Simulation summary

Q: What does PBEsol ΔSCF on r²SCAN+rVV10 geometries give for a surface Rh atom (bonded to H and 9 Rh, and to Si of the adsorbate; 0.1 Å above the adsorbate-free surface's top heavy atom) beside reacted SiH2 (split into SiH (on Rh) and H (on Rh)) on uncovered (111) face of rhodium (coverage = 1.01/nm2) (remark: its lab check passed, but had no case like this; other products may be lower)?
A: The Rh 3d5/2 BE (vs. E_F, one-point calibration to experiment) is 306.96 eV and the Rh 3d5/2 chemical shift referenced to the substrate's own Rh 3d5/2 line is -0.26 eV.